Simulation summary

Q: What does r²SCAN+rVV10 shifted to the HSE06 gap give for monoclinic Ga2Te2Se [Cc]?
A: The refractive index (589 nm, 18° from c) is 3.25, the refractive index for 589 nm light polarised parallel to the b-axis is 3.42 and the refractive index at 589 nm for light polarized at 48° to a is 3.61.

Q: What does r²SCAN shifted to the HSE06 gap give for rhombohedral Rb2RuTe3O12 [R-3m]?
A: The ordinary refractive index at 589 nm is 2.10 and the refractive index along the c axis at 589 nm is 2.42.

Q: What does r²SCAN shifted to the HSE06 gap give for monoclinic Rb3Sr2NpO6 [C2/m]?
A: The refractive index (589 nm, nearly ⊥ ab plane) is 1.80, the refractive index at 589 nm for light polarized at 6° to a is 1.83 and the refractive index for 589 nm light polarised parallel to the b-axis is 1.84.

Task: estimate the r²SCAN shifted to the HSE06 gap result for MgZnSnO4 [Imma].
Answer: refractive index for 589 nm light polarised parallel to the a-axis 1.86, refractive index for 589 nm light polarised parallel to the b-axis 1.89 and refractive index along the c axis at 589 nm 1.90

Q: What does r²SCAN shifted to the HSE06 gap give for tetragonal LaGdO2Te [I4mm]?
A: The ordinary refractive index at 589 nm is 2.80 and the refractive index along the c axis at 589 nm is 2.52.

Q: What does r²SCAN shifted to the HSE06 gap give for monoclinic BaTiV2O8 [C2/m]?
A: The refractive index at 589 nm for light polarized at 16° to a is 2.09, the refractive index for 589 nm light polarised parallel to the b-axis is 2.11 and the refractive index (589 nm, 20° from c) is 2.13.

Q: What does r²SCAN+rVV10 shifted to the HSE06 gap give for tetragonal BaSr3Sb2O [I4mm]?
A: The ordinary refractive index at 589 nm is 3.13 and the refractive index along the c axis at 589 nm is 3.14.

Q: What does r²SCAN+U shifted to the HSE06 gap give for trigonal AgZnCrF6 [P-31c]?
A: The ordinary refractive index at 589 nm is 1.58 and the refractive index along the c axis at 589 nm is 1.56.